Simulation summary

Task: estimate the PBEsol+DMFT at 600 K with a fixed double counting result for Ni₃N (space group P6₃22, no. 182).
Answer: magnetic ions' share of the states at the poorer edge of the gap by DMFT, taken as 0 if there is no gap or a wide band sets it 0.00 %